Computed values

At the r2SCAN+D4 level, pilsenite (Bi₄Te₃) shows a contrast of the reflectance between polarisations at 1064 nm of 3 points.